scandium vanadium boride ScV2B6 (P63/mmc) by LAK (remark: doubtful: it includes the strain energy of another functional's geometry) → energy difference ΔE with respect to the P6/mmm arrangement having 50% dissimilar-atom pairs -5.761 meV/atom